Computed values

| formula | method | remark | result |
|---|---|---|---|
| CaF₂ (110) grown on AgAlTe₂ (101) | r2SCAN+rVV10 | - | work of separation 0.21 J/m²; shortest distance across 2.39 Å; interface dipole -0.60 eV |
| K (110) bonded to Co2Si-type Ni₂Si (210) | r2SCAN+rVV10 | - | work of separation 1.22 J/m²; work of adhesion (at most twice the metal's surface energy) 0.26 J/m²; contact angle 0 degrees; spacing 2.34 Å |
| C2/m NbAs2(20-1) on Im-3m Ta(110) | r2SCAN+rVV10 | - | work of separation 4.61 J/m²; shortest distance across 2.61 Å; contact potential 0.11 eV |
| BaSiN₂ (010) grown on La₂Zr₂O₇ (110) | r2SCAN+rVV10 | - | work of separation 0.74 J/m²; shortest distance across 2.51 Å; interface dipole -1.62 eV |
| Zr₃Ge (110) grown on GdScO₃ (100) | r2SCAN+rVV10 | this method failed a lab check: work of separation | work of separation 2.37 J/m² |
| P-3m1 HfS2(0001) on P63mc ZnS(10-10) [4H polytype] | r2SCAN+rVV10 with HSE06 band edges | - | valence offset (film less substrate) -0.72 eV; conduction offset (film less substrate) -2.31 eV |
| LaRu₂ on AlGaAs₂ (001) | r2SCAN | - | interface energy -1.25 J/m² |
| TaC (100) grown on Nb₃Al₂C (100) | r2SCAN+rVV10 | - | work of separation 3.27 J/m²; shortest distance across 2.03 Å; contact potential -0.36 eV |
| a-Al₀.₉Mg₀.₁O₁.₄₅ on InP | dielectric-dependent PBE0 | a learned potential made the glass; this method failed its lab check | calculated insulator gap 7.083 eV |
| P42/mnm SnO2(100) on P42/mmc PtS(110) | r2SCAN+rVV10 with HSE06 band edges | - | valence offset (film less substrate) -2.63 eV; conduction offset (film less substrate) -1.34 eV |
| Ru (101̄1) grown on ZrSiO₄ (110) | r2SCAN+rVV10 | this method failed a lab check: work of separation | work of separation 1.46 J/m² |
| RbLaO₂ (101̄4) grown on PdS₂ (001) | r2SCAN+rVV10 | - | work of separation 0.44 J/m²; shortest distance across 2.89 Å; interface dipole -1.14 eV |